HZO in Pc, Hf-site Ge (Ge_Hf), polar orthorhombic phase, Hf and Zr in alternate (001) planes, charge -1, spin 1/2, about C1 symmetry, nucleus: Zr with 7 O at 2.06 to 2.29 Å, 3.45 Å from the atom with the most spin by r2SCAN on HSE06 geometries (remark: this charge is never the stable one; the isotropic part is numerically unsure by about 3 MHz; the isotropic part lacks core polarization; in a test radical the isotropic part was over 25% off the all-electron value) -> isotropic ⁹¹Zr hyperfine coupling a -3.85 MHz